Compound & Space group & System & Method & Remark & E_f [eV/atom] \\
\hline
Fe4Pt4NiPd3 & #1 & - & PBE & - & -0.1 \\
Cs2AgInBr3Cl3 & Fmm2 & - & PBEsol & - & -1.4 \\
h-GaTe & - & 2D form, 1-layer slab & PBE+D3(BJ) & - & -0.2 \\
ZrNbCN & #160 & - & rev-vdW-DF2 & doubtful: it includes the strain energy of another functional's geometry & -1.2 \\
La3Si2 & #127 & - & PBE & - & -0.6 \\
Al2InGaO6 & #146 & - & PBE & - & -2.3 \\
Ga3Al2As4Sb & #44 & - & r2SCAN & doubtful: it includes the strain energy of another functional's geometry & -0.4 \\
Heusler NbRu2Al & - & - & SevenNet-l3i5 (machine-learned potential) & - & -0.7 \\
Cd2Zn3S4Te & #160 & - & PET-OMat-S (machine-learned potential) & - & -0.6 \\
tetragonal BaFe2As2 & #139 & - & PBEsol & - & -0.6 \\
Rh2Co2NiPtAl6 & #44 & - & LDA & doubtful: it includes the strain energy of another functional's geometry & -0.8 \\
SnGeS4 & #10 & - & PBE+D3 & doubtful: it includes the strain energy of another functional's geometry & -0.4 \\